{"compound": "GaHfNbO6", "space_group": "I-4", "system": "gap: HSE06, wavelength: 196, period: 102, width: 30, height: 152", "method": "r2SCAN with the gap of HSE06, with independent particles", "film refractive index at 196 nm": 2.21, "extinction coefficient k of the film at 196 nm": 1.16}